Compound, Symmetry, Case, lab value, Functional, Remark, Energy of formation [eV per atom]
SrZn3O4, R-3m, -, -, SevenNet-l3i5+D3(BJ) (machine-learned potential), -, -1.6
β-Ge3N4, #176, P63/m starting geometry, Ge3N4 (phase not stated): formation enthalpy = -15.1 kcal/mol (298 K), PBEsol, doubtful, -0.2
Cs2TlBiCl6, #225, -, -, SevenNet-l3i5 (machine-learned potential), -, -1.5
Sn2Pb3SeTe4, #8, -, -, PBEsol, -, -0.4
Cs2NaPb3I9, P-3m1, -, -, revPBE, doubtful: it includes the strain energy of another functional's geometry, -1.0
La6ZnSnC2, #123, -, -, SevenNet-l3i5 (machine-learned potential), -, -0.4
Mg2Co, P6222, -, -, SevenNet-l3i5 (machine-learned potential), -, 0.1
InBN2, P3m1, -, -, LDA, -, -0.2
IrNiGeSi, #6, -, -, LDA, doubtful: it includes the strain energy of another functional's geometry, -0.5
HfTiSe4, #115, -, -, PBEsol, -, -0.9
PbSi5C3Ge3, #6, -, -, WC, doubtful: it includes the strain energy of another functional's geometry, 0.3
Sc2InN3, #12, -, -, LDA, doubtful: it includes the strain energy of another functional's geometry, -1.5
KN3, #123, -, KN3 (I4/mcm): formation enthalpy = -0.00363 eV/atom (298 K), LDA, -, -0.4
Sc3Y2Al3N8, #8, -, -, WC, doubtful: it includes the strain energy of another functional's geometry, -1.6
RuRhAl2, #10, "chemically ordered, P2/m", -, PBE, -, -0.9
PbCdTe2, #31, -, -, rSCAN, doubtful: it includes the strain energy of another functional's geometry, -0.4